Simulation summary

HSE06 predicts that an N dangling bond (back-bonded to two Si) near the nitrided SiO2/Si(110) interface (0.3 Å into the amorphous SiO2 from interface 2, total charge 0, reaction: N-H → bare N + H in a nearby bond) (remark: one path at one site in one model; not checked against measurements) has an energy barrier from the initial state to the transition state of 3.18 eV, a back-reaction barrier, Eb,rev of 1.02 eV and an energy change of the reaction (products minus reactants) of 2.16 eV. r²SCAN+rVV10 gives a Si dangling bond (backed by three O) near the interface of nitrided SiO2 on Si0.75Ge0.25(110) strained to Si (6.1 Å into the amorphous SiO2 from interface 1, total charge 0, reaction: Si• + H2 → Si-H + H) (remark: one path at one site in one model; the same calculation in HSE06 missed its lab check) an energy barrier from the initial state to the transition state of 0.46 eV, a back-reaction barrier, Eb,rev of 0.07 eV and an energy change of the reaction (products minus reactants) of 0.39 eV. HISS gives a threefold-coordinated C atom (Si_3≡C•) near the interface of SiO2 on polar 4H-SiC faces (0.8 Å into the 4H-SiC from interface 2, the C face, (000-1), of 4H-SiC against SiO2, total charge 0, reaction: C-H + H2O → C-OH + H2) (remark: one path at one site in one model; an end point may not be fully relaxed; more than one step, with one saddle converged; not checked against measurements) an energy barrier from the initial state to the transition state of 4.67 eV.